{"compound": "Mo2Cr3Fe", "space_group": "R-3m, no. 166", "system": "Mo-site W (WMo), on 1 of 8 sublattice sites", "method": "r2SCAN meta-GGA", "cell parameter a [Å]": 4.691, "unit-cell parameter c [Å]": 11.89, "average distance from the dopant site to its 16 nearest neighbors [Å]": 2.813, "relative change in volume per atom [%]": -0.006}
{"compound": "Ta2CrMn8Al", "space_group": "P3m1, no. 156", "system": "neutral Ta-site vacancy (VTa) (next to 3 Al, 12 Mn and 1 Ta), relative to the pure elements, supercell of 36 atoms", "method": "GGA-PBEsol", "ΔEf [eV]": 4.38}
{"compound": "Mg14YSc", "space_group": "P4/mmm, no. 123", "system": "Mg-site In (InMg) (next to 8 Mg), with 7.14% indium", "method": "LDA+SOC", "D(E) averaged from about 0.4 eV below to about 0.4 eV above EF [states/eV per atom]": 0.520}
{"compound": "TiRuRhIn", "space_group": "F-43m", "system": "(110) surface, 8.8 Å film", "method": "N12", "remark": "doubtful: it includes the strain energy of another functional's geometry", "surface energy γ [J/m2]": 2.02}
{"compound": "Au3InSbBi", "space_group": "P21/m", "system": "(100) surface, 14.8 Å film", "method": "DFT-LDA", "D(E) averaged from about 0.2 eV below to about 0.2 eV above EF [states/eV per atom]": 0.406}
{"compound": "tantalum disulfide", "space_group": "R-3m, no. 166", "system": "Ta-site Cu (CuTa), on 1 of 8 sublattice sites", "method": "PET-OMAD-S (machine-learned potential)", "remark": "doubtful: it includes the strain energy of another functional's geometry", "ΔE_sub [eV]": 3.55}
{"compound": "Y6AsN2S2", "space_group": "C2/m, no. 12", "system": "Y-site Ti (TiY) (site 1 of 2), on 1 of 24 sublattice sites", "method": "r2SCAN+D3(BJ)-ATM", "remark": "doubtful: it includes the strain energy of another functional's geometry", "ΔE_sub [eV]": 1.72}
{"compound": "barium metatantalate", "space_group": "C2/m, no. 12", "system": "Ta-site W (WTa), on 1 of 12 sublattice sites", "method": "GGA-PBEsol", "ΔE_sub [eV]": 3.61}
{"compound": "K3In2Br5", "space_group": "I4/mmm", "method": "r2SCAN meta-GGA", "calculated largest energy gap near the Fermi level [eV]": 2.067, "calculated ε(lowest unoccupied) − ε(highest occupied) [eV]": 2.067}
{"compound": "WRh2Cu", "system": "(100) slab, ~8 Å thick ({110} of the parent tetragonal lattice), outermost Cu replaced by Ag", "method": "HSE06 hybrid DFT", "D(E) averaged from about 0.2 eV below to about 0.2 eV above EF [states/eV per atom]": 0.703}
{"compound": "ZrTeSe", "space_group": "Cm, no. 8", "method": "GGA-PBEsol", "mean atomic volume [Å³/atom]": 23.3}
{"compound": "ZrFeSb(11-20) slab", "space_group": "P6_3mc, no. 186", "system": "thickness t = 8.6 Å", "method": "GGA-PBEsol", "remark": "doubtful", "surface energy γ [J/m2]": 1.72}